Within r2SCAN+rVV10 with HSE06 band edges, a film of fcc Al(111) on tetragonal CuAlS₂(101) (remark: this method failed a lab check: a barrier's change between two metals on one substrate) is found to have a barrier height ΦBn of 1.53 eV and a barrier height ΦBp of 1.61 eV. Within r2SCAN+rVV10 with HSE06 band edges, tetragonal BaSrTi₂O₆(100) [perovskite (110)] on tetragonal ZnF₂(100) is found to have a valence-band edge of the film above that of the substrate of 2.60 eV and a conduction-band edge of the film above that of the substrate of -0.250 eV. cubic MgS(100) on brownmillerite-type Ca₂Al₂O₅(110) was studied in r2SCAN+rVV10 with HSE06 band edges, where its valence-band edge of the film above that of the substrate equals -0.736 eV and its conduction-band edge of the film above that of the substrate equals -2.19 eV. fcc Au(111) grown on orthorhombic Ge₂ON₂(100) was studied in r2SCAN+rVV10 (remark: this method failed a lab check: work of separation), where its ideal work of separation (W_sep) equals 1.78 J m⁻².